First-principles data

MS2 gives NaCl-type InTe a density of states N(E) averaged over approximately E_F ± 0.2 eV of 0.454 states/eV per atom and an avg. Fermi velocity v_F of 10.21 10⁵ m/s.